r²SCAN+U run on monoclinic Li₂NiCr(PO₄)₂ [P2₁/m] finished: electrons per atom (filled shells, O 2p) = 5.1, band centre from the valence band top (filled shells, O 2p) = -6.11 eV
r²SCAN+U run on beta-VO(SO₄) finished: mean spins with what they induce (V) = 1 μB